First-principles data

| compound | system | method | remark | EB(Ga 2p3/2) (adsorbate-free surface E_vac = 0, calibrated to one experimental line) [eV] |
|---|---|---|---|---|
| bare GaN(10-10) | surface Ga atom (bonded to 3 N, and to N of the adsorbate; level with the adsorbate-free surface's top heavy atom; Ga-N 1.86 to 1.96 Å, Ga-adsorbate N 2.01 Å) beside intact adsorbed Sn(NMe2)4, coverage 1.01 per nm² | r²SCAN ΔSCF on r²SCAN+rVV10 geometries | its lab check passed, but had no case like this; its calibration, in a metal, may not carry over | 1121.55 |
| bare (010) face of beta-Ga2O3 | surface Ga atom (bonded to 5 O; 1.7 Å below the adsorbate-free surface's top heavy atom) beside reacted TaCl5 (split into Cl4Ta (on Ga and O) and Cl (on Ga)), coverage 0.73 per nm² | PBEsol ΔSCF on r²SCAN+rVV10 geometries | its lab check passed, but had no case like this; the surface is metastable, as it has a lower form; its calibration, in a metal, may not carry over; other products may be lower | 1123.29 |
| clean In0.5Ga0.5As(110) | surface Ga atom (bonded to 3 As, and to N of the adsorbate; 0.5 Å below the adsorbate-free surface's top heavy atom) beside intact adsorbed pyridine, coverage 0.69 per nm² | r²SCAN ΔSCF on r²SCAN+rVV10 geometries | its lab check passed, but had no case like this; the alloy is an ordered stand-in; its calibration, in a metal, may not carry over | 1121.83 |
| am-InGaZnO4 with a surface OH concentration of 6.9 per nm² | surface Ga atom (bonded to 4 O, and to O of the adsorbate; 2.3 Å below the adsorbate-free surface's top heavy atom) beside the adsorbed product of the step O-SnMe(NMe2)2* + H2O → O-SnMe(NMe2)(OH)* + HNMe2 (earlier: SnMe(NMe2)3 binds at O-H and loses NMe2 as HNMe2), coverage 0.86 per nm² | r²SCAN ΔSCF on r²SCAN+rVV10 geometries | its lab check passed, but had no case like this; one small patch, and a learned potential made the glass; the surface is metastable, as it has a lower form; its calibration, in a metal, may not carry over; the product may have lower forms | 1122.23 |